At the r²SCAN-D4/SMD//B3LYP-D4 level, the aqueous cleavage of the Si-O bond of Si(OH)-O at a corner of the cube Si8O12, whose other corners bear H (a cluster model of SiO2) by water (3 further explicit waters, in pure water, an alternative to the lowest path found, associative path) (remark: this method missed its lab check) shows a Gibbs energy barrier at 25 °C (largest rise from the reactants or any minimum reached first) of 91.4 kJ/mol.
According to PBEsol ΔSCF on r²SCAN+rVV10 geometries, a surface Ni atom (bonded to H and 4 Si, and to Si of the adsorbate; 0.2 Å above the adsorbate-free surface's top heavy atom) beside intact adsorbed SiH3 on bare (010) surface of NiSi (space group Pnma, b < a and b < c) (coverage 0.89 per nm²) (remark: its lab check passed, but had no case like this; the thin slab distorts; the surface is metastable, as it has a lower form; at best metastable, as a reacted form is lower) has a core-level Ni 2p3/2 binding-energy shift (relative to the substrate's own line) of -0.49 eV.
At the scalar-relativistic ωB97M-V level, a single gas-phase pair of neutral Si atoms (lowest electronic state found, head-on collision, by centre-of-mass energy) (remark: not checked against measurements) shows a distance of closest approach (at 1 eV) of 1.632 Å, a distance of closest approach (at 3 eV) of 1.549 Å, a distance of closest approach (at 10 eV) of 1.377 Å, a distance of closest approach (at 30 eV) of 1.136 Å, a distance of closest approach (at 100 eV) of 0.834 Å and a distance of closest approach (at 300 eV) of 0.606 Å.
According to CCSD(T)//ωB97X-D3(BJ), the gas-phase dissociative electron attachment e⁻ + TeF3 → TeF2 + F⁻ (remark: not checked against measurements) has a thermochemical threshold energy at 0 K of -0.11 eV.
At the r²SCAN level, a Zn atom (bonded to 4 O; 3.59 Å from the defect) at an O vacancy (charge 0; the missing O was bonded to 3 Ga; nearest metals Ga at 1.4 Å, Ga at 1.6 Å, Ga at 3.3 Å, Zn at 3.3 Å and Zn at 3.3 Å) in non-crystalline In–Ga–Zn oxide with [In]:[Ga]:[Zn] = 1:3:2 (remark: such values missed their lab check; a learned potential made the glass) shows a quadrupole coupling C_Q of ⁶⁷Zn of -9.7 MHz and a field-gradient asymmetry η of 0.19.
According to r²SCAN ΔSCF on r²SCAN+rVV10 geometries, a surface Al atom (bonded to 3 Al, and to 2 O of the adsorbate; 0.9 Å above the adsorbate-free surface's top heavy atom) beside the adsorbed product of the step MoO2Cl2 → MoOCl2* + O* on clean Al(111) surface (coverage 0.91 per nm²) (remark: its lab check passed, but had no case like this; the product may have lower forms) has a core-level Al 2p3/2 binding energy (from the Fermi level, calibrated to one measured line) of 73.55 eV, a core-level Al 2p3/2 binding-energy shift (relative to the substrate's own line) of 0.90 eV, an initial-state part of the Al 2p3/2 shift (relative to the substrate's own line) of 0.54 eV and a final-state (screening) part of the Al 2p3/2 shift (relative to the substrate's own line) of 0.36 eV.
According to r²SCAN+rVV10, SiF4 on an amorphous Al2O3 film surface with [OH] = 7.2 nm⁻² (coverage 0.90 per nm², intact) (remark: one small patch, and a learned potential made the glass; the surface is metastable, as it has a lower form; a bond of the surface opens) has a shortest bond from adsorbate Si to surface O of 1.75 Å, a shortest hydrogen bond (O-H···F, from the surface's H to the acceptor) of 2.08 Å and a largest change in Si-F bond length on adsorption of 0.135 Å.
According to optB88-vdW//rev-vdW-DF2, HfI3 adsorbed on Si-terminated HfSi(210) (axes b < c < a) (remark: the same calculation in rev-vdW-DF2 missed its lab check) has an adsorption energy (negative if bound) of -4.39 eV and a formation energy (against Hf(s), HI(g) and H2(g)) of -6.68 eV.
At the ωB97M-V//ωB97X-D3(BJ) level, gaseous La(SH) (name: (sulfanyl)lanthanum) (remark: not checked against measurements; spin-contaminated; not a one-electron transition, so may not be a spectrum's first strong band) shows a vertical ionization energy of 5.57 eV.
At the ωB97M-V//ωB97X-D3(BJ) level, the gas-phase electron-impact dissociative ionization e + HCS → CS⁺ + H + 2e (remark: not checked against measurements) shows a thermochemical threshold energy at 0 K of 13.61 eV.
According to TASK on r²SCAN geometries, β-Ga2O3 (C2/m) with S on 2.78% of the O sites (1.6×10²¹ cm⁻³) (periodic array of neutral dopants, site beside 3 Ga (1 of them tetrahedral), at the undoped r2SCAN lattice, no spin-orbit coupling) (remark: not checked against measurements; the valence band edge is ill-defined) has a theoretical mean energy of the impurity band in the gap (above the valence band edge) of 0.38 eV, a theoretical bottom of the impurity band in the gap (above the valence band edge) of 0.19 eV, a theoretical top of the impurity band in the gap (above the valence band edge) of 0.52 eV, a filling of the impurity band in the gap of 100 %, a share on S of the impurity band in the gap of 32 % and a share on S's neighbors of the impurity band in the gap of 7 %.
According to r²SCAN+rVV10 on rescaled rev-vdW-DF2 geometries, a substitutional F atom in the topmost atomic layer of the stepped Rh(211) surface (F relaxes off the site) (remark: the same calculation in rev-vdW-DF2 missed its lab check on pure metals; the slab may have a lower magnetic state) has a substitution energy (F taken from gaseous HF minus ½ H2, Rh returned to solid Rh) of -0.20 eV and a segregation energy (from the like site 4.5 Å deep, negative if this site is favored) of -3.74 eV.
At the r²SCAN level, a free-standing 1.2 nm diameter [110] nanowire of PtAl (P213) (54 atoms per repeat, as Al27Pt27, 300 K, current along the wire) (remark: not checked against measurements) shows a ballistic conductance of 3.32 G₀, a ballistic conductance per cross-sectional area of 0.227 ×10¹⁵ S/m², a ratio to the bulk's ballistic conductance per area of 1.16 and a ratio to the bulk's conductivity (at the same constant relaxation time) of 0.432.
According to ωB97M-V/SMD//B3LYP-D4, Si nitride Si-N scission by HCl (SiF3-NHSiH3 cluster, aqueous phase) (3 further explicit waters, etchant at 1 mol/L, its parts already together, associative path) (remark: this method missed its lab check) has a Gibbs energy of the product complex relative to the separated reactants (25 °C) of -25.3 kJ/mol.
At the optB88-vdW//rev-vdW-DF2 level, the reaction AlCpCl2* → AlCpCl* + Cl* on Al/Sc-terminated Al3Sc(111) (remark: this method puts whole depositions too far uphill) shows a reaction energy (each species adsorbed separately) of -0.09 eV.
According to harmonic transition-state theory on r²SCAN+rVV10//rev-vdW-DF2, the reaction TiI4* → TiI3* + I* on Si-terminated C54-TiSi2(111) precovered with 17.6 Ti per nm² (1.36 nm² cell) (remark: the same calculation in rev-vdW-DF2 missed its lab check on clean surfaces' barriers; an adsorbed state may be short-lived; it may split as it lands; may be too fast, as any rise to the separated fragments isn't counted) has a log10 of the forward rate constant in s⁻¹ (200 °C) of 11.0, a log10 of the forward rate constant in s⁻¹ (300 °C) of 11.3 and a log10 of the forward rate constant in s⁻¹ (400 °C) of 11.5.